methylated a-SiO2 representing SiOCH, with surface densities of 2.8 nm⁻² for Si-CH3 and 1.4 nm⁻² for OH, reaction C7H5O2* + H* → PhCOOH at a full inhibitor layer of benzoic acid (bound by PhCOOH + OH* → C7H5O2* + H2O; 0.7 per nm²), 1.45 nm² surface unit cell by r2SCAN+rVV10 (remark: one patch of a glass that a learned potential made; the saddle may be that of another motion; the slab may have a lower form) -> Bader charge of the reacting Si atom at the transition state 3.33 e, Bader charge of the reacting H atom at the transition state 0.62 e
Si(100)-(2×1), with one H on each dimer atom, carrying the product of Si-H* + Ru(dmpd)2 → Si-Ru(dmpd)* + Hdmpd (with further changes of bonds), reaction RuH(dmpd)* + H2 → RuH2* + Hdmpd, 1.18 nm² supercell, gas pressure 10 Pa by transition-state theory on r2SCAN+rVV10 (remark: not checked against measurements; other bonds change too; the precursor's own reaction is doubtful) -> Arrhenius activation energy of desorption of the gaseous product (250 °C) 1.66 eV, log10 of the prefactor of desorption of the gaseous product in s⁻¹ (250 °C) 19.8, log10 of the rate constant of desorption of the gaseous product in s⁻¹ (250 °C) 3.8
germanium (100) surface, 2×1 dimer reconstruction, with one hydrogen atom on each dimer atom, reaction MoCl5 → MoCl4* + Cl*, 1.28 nm² supercell, gas pressure 10 Pa by transition-state theory on r2SCAN+rVV10 (remark: this method missed its lab check on sticking probabilities; a lower path may exist; an electron probably moves on adsorption; the product can fall back, so it assumes a further step that takes 1 s; with estimated vibrations) -> log10 of the net rate per site in s⁻¹, ignoring competing reactions (150 °C) -2.6, log10 of the net rate per site in s⁻¹, ignoring competing reactions (250 °C) -4.1, log10 of the net rate per site in s⁻¹, ignoring competing reactions (350 °C) -5.5, log10 of the net rate per site in s⁻¹, ignoring competing reactions (450 °C) -6.5
Si-OH/Ge-H-terminated Si0.5Ge0.5(100), every dimer having OH on its Si and H on its Ge, on alternate sides of the row, reaction Mo(CO)6 → Mo(CO)5* + CO, 1.22 nm² supercell, gas pressure 10 Pa by transition-state theory on optB88-vdW//r2SCAN+rVV10 (remark: r2SCAN+rVV10 missed its lab check on sticking probabilities; one random arrangement of the alloy) -> Arrhenius activation energy of the reaction from the adsorbed state (250 °C) 1.23 eV, log10 of the rate constant of the reaction from the adsorbed state in s⁻¹ (250 °C) 0.9, log10 of the reverse rate constant in s⁻¹ (250 °C) 8.3, log10 of the reaction probability per collision (250 °C) -10.4
pristine Rh(111), reaction Ru(EtCp)2 → C14H17Ru* + H* (by C-H scission; Ru(EtCp)2 = bis(ethylcyclopentadienyl)ruthenium) at a full inhibitor layer of butanethiol (bound by BuSH → C4H9S* + ½ H2; 7.0 per nm²), less one molecule per cell,, 0.99 nm² surface unit cell by r2SCAN+rVV10 (remark: not checked against measurements; a higher saddle may lie on the way; r2SCAN+rVV10's magnetism here may be an artefact; the reference layer relaxed to a lower form) -> transition-state energy (relative to the separated reactants) 2.94 eV, activation barrier (from the adsorbed state) 3.65 eV, shift of the transition-state energy by the inhibitor (inhibited less uninhibited surface, each at its best site) 4.80 eV
pristine W(110), reaction Hf(NMe2)4 → Hf(NMe2)3* + NMe2* (Hf(NMe2)4 = tetrakis(dimethylamido)hafnium) at a full inhibitor layer of octylphosphonic acid (bound by OctPO3H2 → PC8H18O3* + ½ H2; 5.4 per nm²), less one molecule per cell,, 1.48 nm² surface unit cell by r2SCAN+rVV10 (remark: not checked against measurements; a surface atom is drawn up, over an unknown barrier; from a constrained structure, not a true saddle; the inhibitors move aside, over an unknown barrier; the reference layer relaxed to a lower form) -> transition-state energy (relative to the separated reactants) 9.47 eV, activation barrier (from the adsorbed state) 10.04 eV, shift of the transition-state energy by the inhibitor (inhibited less uninhibited surface, each at its best site) 13.06 eV
amorphous HfO2 with 6.7×10¹⁴ OH/cm², tetraisopropoxohafnium adsorbed on a full inhibitor layer of (dimethylamino)trimethylsilane (bound by SiMe3(NMe2) + H* → SiC3H9* + C2H7N; 2.5 per nm²), 1.19 nm² supercell, gas pressure 10 Pa by transition-state theory on optB88-vdW//r2SCAN+rVV10 (remark: not checked against measurements; crowded by its periodic images; one patch of a glass that a learned potential made; with estimated vibrations) -> log10 of the equilibrium fractional coverage by the intact molecule, ignoring reactions (250 °C) -2.9
pristine Ru(0001), H2 adsorbed on a full inhibitor layer of CF3COOH (bound by CF3COOH → C2O2F3* + ½ H2; 6.3 per nm²), 1.57 nm² supercell, gas pressure 10 Pa by transition-state theory on rev-vdW-DF2//r2SCAN+rVV10 (remark: r2SCAN+rVV10 missed its lab check on layers' densities and losses) -> log10 of the equilibrium fractional coverage by the intact molecule, ignoring reactions (250 °C) -6.5